With r2SCAN+rVV10, we obtain for a shorted capacitor of polar (Pca21) Hf0.5Zr0.5O2 (001) between Ti-ended TiN(111) electrodes (8 cation planes thick, ordered alloy, rock-salt TiN strained to fit the film, abrupt single-domain model, polarization counted from cubic fluorite, with Nb in place of the metal of the electrode's first plane at its top interface, polarized toward the top interface, at the interface that the polarization points toward) (remark: not checked against measurements) a number of contacts per unit area between film O and electrode Nb atoms of 10.1 per nm², a minimum d(O–Nb) across the interface (film O, electrode Nb) of 2.09 Å, an average contact length d_avg from oxygen in the film to niobium in the electrode of 2.19 Å, a number of contacts per unit area between film Zr and electrode Nb atoms of 15.1 per nm², a minimum d(Zr–Nb) across the interface (film Zr, electrode Nb) of 2.89 Å and an average contact length d_avg from zirconium in the film to niobium in the electrode of 3.36 Å.